First-principles data

We ran optB88-vdW on lonsdaleite (C) and found that its theoretical energy band gap is 3.87 eV. When C (diamond, Fd-3m) is measured, the band gap is 5.45 eV (undoped).